Calculated properties

Within r2SCAN+rVV10, orthorhombic La2NiBi in Pnma, No. 62 is found to have a mean La Bader volume of 26.6 Å^3, a mean Ni Bader volume of 19.1 Å^3 and a mean Bi Bader volume of 42.5 Å^3.
Within HSE, C6H10O in P212121 is found to have a calculated smallest direct gap of 5.47 eV and a calculated band gap including spin-orbit coupling of 5.40 eV.